Y2HfN (space group Immm) was studied in WC, where its density of states within about 0.2 eV of the Fermi energy equals 0.832 states/eV per atom and its mean Fermi velocity ⟨vF⟩ equals 2.767 10⁵ m/s. Within r2SCAN+D3(BJ), K2HfTeO6 (space group Fm-3m) (+2.4% axial strain along [001] at fixed cross-section) is found to have a calculated min. direct gap of 3.077 eV. Within TPSS, ScNbO4 (space group Pnc2) (remark: doubtful: it includes the strain energy of another functional's geometry) is found to have a ΔEf of -3.11 eV/atom. MoFe2ScN (space group P4/mmm) was studied in mBEEF (remark: not the ground state), where its atomic volume equals 12.7 Å3/atom. ordered Sr0.5Ca0.5NiAgSi2 (space group C222) was studied in HSE06, where its bulk modulus B0 equals 95 GPa. Within PBEsol, ordered Sn0.5Ge0.5 (space group R-3m) (-1% (0001) biaxial strain) is found to have an atomic volume of 28.4 Å3/atom. Na2TaBiO6 (space group R3) was studied in PBEsol, where its ΔEf equals -1.91 eV/atom. ordered Sc0.25Ga0.25Al0.5N (space group Cm) (uniaxially strained by -3% along [001]) was studied in PBEsol, where its atomic volume equals 11.5 Å3/atom. Ba2HfTaO6 (space group P4/mmm) was studied in r2SCAN+D3(BJ), where its atomic volume equals 14.0 Å3/atom. Within optB86b-vdW, ordered SnPbS0.5SeTe0.5 (space group Pmm2) is found to have a ΔEf of -0.48 eV/atom. ordered In0.4Al0.6N (space group R3m) ((0001)-plane biaxial strain: +2%, cell clamped out of plane) was studied in v2-sregTM, where its calculated min. direct gap equals 1.082 eV. Within PET-MAD-S 1.6 (machine-learned potential), NaPH2 (space group Imm2) is found to have an atomic volume of 15.3 Å3/atom.